Computed values

DFT (r2SCAN) gives the Mössbauer signal from 119Sn nuclei in tetragonal CaLa2Sn (P4/mmm) a Sn Mössbauer isomer shift with respect to CaSnO3 or SnO2 of 1.76 mm/s, a Sn quadrupole splitting of 0.17 mm/s, a V_zz(Sn) of -2.09 ×10²¹ V/m² and a η of the EFG at Sn of 0.00.
DFT (r2SCAN) gives the Mössbauer signal from 119Sn nuclei in triclinic ZnGa6Sn (P-1) a Sn Mössbauer isomer shift with respect to CaSnO3 or SnO2 of 2.57 mm/s, a Sn quadrupole splitting of 1.03 mm/s, a V_zz(Sn) of -12.4 ×10²¹ V/m² and a η of the EFG at Sn of 0.03.
DFT (r2SCAN) gives the Mössbauer signal from 119Sn nuclei in hexagonal La6CuSn2 (P-62m) a Sn Mössbauer isomer shift with respect to CaSnO3 or SnO2 of 1.84 mm/s, a Sn quadrupole splitting of 0.19 mm/s, a V_zz(Sn) of -2.32 ×10²¹ V/m² and a η of the EFG at Sn of 0.01.
DFT (r2SCAN) gives the Mössbauer signal from 119Sn nuclei in hexagonal Mg2SnN (P63/mmc) a Sn Mössbauer isomer shift with respect to CaSnO3 or SnO2 of 2.51 mm/s, a Sn quadrupole splitting of 2.03 mm/s, a V_zz(Sn) of -24.5 ×10²¹ V/m² and a η of the EFG at Sn of 0.00.
DFT (r2SCAN) gives the Mössbauer signal from 119Sn nuclei in cubic Hf6TaSn (Pm-3) a Sn Mössbauer isomer shift with respect to CaSnO3 or SnO2 of 1.53 mm/s and a Sn quadrupole splitting of 0.00 mm/s.
r²SCAN+rVV10 predicts that the 119Sn Mössbauer spectrum of CsLaSn2Br8 (P-1) has a Sn Mössbauer isomer shift with respect to CaSnO3 or SnO2 of 3.82 mm/s, a Sn quadrupole splitting of 1.10 mm/s, a V_zz(Sn) of -13.1 ×10²¹ V/m² and a η of the EFG at Sn of 0.28.
DFT (r2SCAN) gives the Mössbauer signal from 119Sn nuclei in orthorhombic ordered Mg1.5Zn0.5Sn (Ibam) a Sn Mössbauer isomer shift with respect to CaSnO3 or SnO2 of 1.98 mm/s, a Sn quadrupole splitting of 0.64 mm/s, a V_zz(Sn) of -7.34 ×10²¹ V/m² and a η of the EFG at Sn of 0.52.
DFT (r2SCAN) gives the Mössbauer signal from 119Sn nuclei in monoclinic Mg2Ag7Sn2 (C2/m) a Sn Mössbauer isomer shift with respect to CaSnO3 or SnO2 of 1.96 mm/s, a Sn quadrupole splitting of -0.59 mm/s, a V_zz(Sn) of 7.08 ×10²¹ V/m² and a η of the EFG at Sn of 0.23.